Computed values

At the MACE-MPA-0 (machine-learned potential) level, La2Cr4SiGe3C2 (space group I4mm) (remark: doubtful: the cell and its end members may not have kept one structure) shows a LaCr$_{2}$Si$_{2}$C–LaCr$_{2}$Ge$_{2}$C mixing energy (P4/mmm endmembers as reference) of 2.189 meV atom⁻¹.